## hexagonal zirconium monoxide in P-62m, hexagonal
LAK results
remark: doubtful: it includes the strain energy of another functional's geometry
formation energy: -2.91 eV/atom

## NaLi5H4At2 in C222
optB88-vdW results
formation energy: -0.66 eV/atom

## Ni2Cl5F3 in Cm, monoclinic
HSE06 results
remark: not the ground state; doubtful
formation energy: -0.98 eV/atom

## Al3AsSb2 in I-4m2, tetragonal
PET-OMat-S+D3(BJ) (machine-learned potential) results
formation energy: -0.15 eV/atom